We ran LDA on C20H17N3O3 (P1) (at 0.5 GPa) (remark: doubtful) and found that its m_e* is 4.19 m₀.
We ran optB86b-vdW on C48H20I4 (P-1) (remark: doubtful) and found that its m_e* is 3.08 m₀.